First-principles data

| compound | case | theory | remark | defect formation energy [eV] |
|---|---|---|---|---|
| ordered As₂S₁.₅Se₁.₅ | V_Se⁰ center (site 3 of 3) in a sheet, pure-element reservoirs, 30-atom supercell | RPBE+D3 | doubtful: it includes the strain energy of another functional's geometry | 1.04 |